First-principles data

## NaGeSbO5 [C2/c]
r2SCAN+rVV10 results
shear modulus of elasticity: 50 GPa
Young's modulus (Y): 131 GPa

## HgZn2Te3 [Cc], (33-1) surface
r2SCAN+rVV10 results
surface formation energy: 0.37 J/m²